First-principles data

La2B2O4SeS (Cm) by r²SCAN -> mean distance from the La site to its first shell of neighbours 2.746 Å